Calculated properties

r2SCAN predicts that Ca<sub>2</sub>Mg<sub>3</sub>In (space group No. 166) has a shear modulus of 24.8 GPa, an elastic modulus of 60.3 GPa, a ν of 0.22, a density ρ of 2.73 g/cm³, a K of 35.5 GPa and an A<sub>U</sub> of 0.28. r2SCAN+rVV10 gives Eu<sub>3</sub>InP<sub>3</sub> (space group No. 62) a shear modulus of 28.6 GPa, an elastic modulus of 71.9 GPa, a ν of 0.26, a density ρ of 6.23 g/cm³, a K of 48.8 GPa and an A<sub>U</sub> of 0.50. When it is measured, the density is 6.018 g/cm³ (orthorhombic, single crystal, X-ray density from lattice parameters). r2SCAN predicts that CaIrAs (space group No. 109) has a shear modulus of 32.1 GPa, an elastic modulus of 87.5 GPa, a ν of 0.36, a density ρ of 8.10 g/cm³, a K of 102 GPa and an A<sub>U</sub> of 0.39. r2SCAN predicts that Zr2PtAl3 (space group R-3m) has a shear modulus of 93.8 GPa, an elastic modulus of 232 GPa, a ν of 0.24, a density ρ of 7.36 g/cm³, a K of 146 GPa and an A<sub>U</sub> of 0.01. r2SCAN predicts that NiCu (space group No. 141) has a shear modulus of 73.7 GPa, an elastic modulus of 196 GPa, a ν of 0.33, a density ρ of 9.29 g/cm³, a K of 188 GPa and an A<sub>U</sub> of 1.7. In experiments on Cu0.5Ni0.5 (alloy, Fm-3m), the Young's modulus is 200 GPa (film, homogeneous annealed foil, (111) texture, in-plane, microtensile test). r2SCAN+rVV10 gives La<sub>6</sub>Bi<sub>3</sub>SbAs<sub>2</sub> (space group No. 12) a shear modulus of 34.7 GPa, an elastic modulus of 87.0 GPa, a ν of 0.25, a density ρ of 7.12 g/cm³, a K of 59.1 GPa and an A<sub>U</sub> of 1.3. r2SCAN predicts that SrAg<sub>4</sub>Au<sub>2</sub> (space group No. 65) has a shear modulus of 24.5 GPa, an elastic modulus of 66.8 GPa, a ν of 0.36, a density ρ of 10.3 g/cm³, a K of 77.8 GPa and an A<sub>U</sub> of 0.64. r2SCAN+rVV10 predicts that Y<sub>4</sub>MgS<sub>2</sub> (space group No. 63) has a shear modulus of 35.3 GPa, an elastic modulus of 89.9 GPa, a ν of 0.27, a density ρ of 4.16 g/cm³, a K of 66.4 GPa and an A<sub>U</sub> of 0.95. r2SCAN predicts that Ba<sub>3</sub>Al<sub>2</sub>SnGe (space group No. 44) has a shear modulus of 22.3 GPa, an elastic modulus of 55.1 GPa, a ν of 0.23, a density ρ of 4.57 g/cm³, a K of 34.4 GPa and an A<sub>U</sub> of 0.43. r2SCAN gives Y<sub>5</sub>Pb<sub>3</sub> (space group No. 193) a shear modulus of 44.0 GPa, an elastic modulus of 107 GPa, a ν of 0.21, a density ρ of 7.52 g/cm³, a K of 61.5 GPa and an A<sub>U</sub> of 0.07. r2SCAN gives TlPO<sub>3</sub> (space group No. 114) a shear modulus of 7.1 GPa, an elastic modulus of 19.6 GPa, a ν of 0.37, a density ρ of 5.83 g/cm³, a K of 25.7 GPa and an A<sub>U</sub> of 2.9. r2SCAN gives La<sub>2</sub>MgGa<sub>4</sub>Al<sub>3</sub> (space group No. 115) a shear modulus of 39.5 GPa, an elastic modulus of 99.8 GPa, a ν of 0.26, a density ρ of 5.22 g/cm³, a K of 70.2 GPa and an A<sub>U</sub> of 0.39. r2SCAN predicts that NiPt2In4 (space group R-3m) has a shear modulus of 21.4 GPa, an elastic modulus of 60.0 GPa, a ν of 0.40, a density ρ of 10.6 g/cm³, a K of 104 GPa and an A<sub>U</sub> of 1.9. r2SCAN predicts that Cu3Ga4Se8 (space group P-4) has a shear modulus of 25.2 GPa, an elastic modulus of 65.6 GPa, a ν of 0.30, a density ρ of 5.39 g/cm³, a K of 55.5 GPa and an A<sub>U</sub> of 0.85. r2SCAN gives AgPt4Se8 (space group F-43m) a shear modulus of 22.1 GPa, an elastic modulus of 59.4 GPa, a ν of 0.35, a density ρ of 8.37 g/cm³, a K of 64.6 GPa and an A<sub>U</sub> of 0.84. r2SCAN+rVV10 predicts that Ba2TiSeS3 (space group Immm) has a shear modulus of 30.1 GPa, an elastic modulus of 77.5 GPa, a ν of 0.29, a density ρ of 4.49 g/cm³, a K of 61.0 GPa and an A<sub>U</sub> of 0.27.